Computed values

HISS run on LuScV2O8 (lutetium scandium vanadium oxide) (I-4m2) finished: hole mass (harmonic mean over directions) = 4.231 m_e, shear modulus (Hill average) = 59.43 GPa, Young's modulus (Hill average) = 158.8 GPa, highest zone-centre vibration of the computed cell = 997.1 cm⁻¹, energy of mixing from ScVO4 and LuVO4 in the I41/amd structure = 9.414 meV/atom, Poisson's ratio (Hill average) = 0.336
r2SCAN run on SSr3Te2 (I4/mmm) finished: hole mass (harmonic mean over directions) = 0.398 m_e
mBJ run on CsK2Co3Se6 (C2/m) finished: hole mass (harmonic mean over directions) = 0.628 m_e
LDA run on CsMgAgTe2 (cesium magnesium silver telluride) (I-4m2) finished: hole mass (harmonic mean over directions) = 0.412 m_e
EV93 run on BaYBS4 (C2/m) finished: hole mass (harmonic mean over directions) = 0.891 m_e
TASK run on ordered Mg0.75Zn0.25S0.75Te0.25 (R3m) (remark: doubtful) finished: hole mass (harmonic mean over directions) = 0.653 m_e
PBEsol run on KAuO (potassium gold oxide) (I4/mmm) finished: hole mass (harmonic mean over directions) = 3.392 m_e, shear modulus (Hill average) = 15.21 GPa, Young's modulus (Hill average) = 39.61 GPa, elastic constant C11 = 64.94 GPa, elastic constant C12 = 28.58 GPa
PBEsol run on CuAg3Br4 (copper silver bromide) (P-43m) finished: hole mass (harmonic mean over directions) = 0.448 m_e, shear modulus (Hill average) = 5.41 GPa, Young's modulus (Hill average) = 15.53 GPa, highest zone-centre vibration of the computed cell = 158.6 cm⁻¹, energy of mixing from CuBr and AgBr in the F-43m structure = 2.362 meV/atom, Poisson's ratio (Hill average) = 0.436
r2SCAN run on SrCa4CdSe6 (strontium calcium cadmium selenide) (C2/m) finished: hole mass (harmonic mean over directions) = 0.470 m_e, highest zone-centre vibration of the computed cell = 233.6 cm⁻¹
PBEsol+U run on BaZrV2O8 (P-3m1) (remark: doubtful) finished: hole mass (harmonic mean over directions) = 2.099 m_e
MS-PBEl run on ordered Ba0.5Sr0.5SO4 (R-3) finished: hole mass (harmonic mean over directions) = 2.721 m_e
PBEsol run on ordered CsCd0.5Zn0.5F3 (Fm-3m) (remark: doubtful) finished: hole mass (harmonic mean over directions) = 1.068 m_e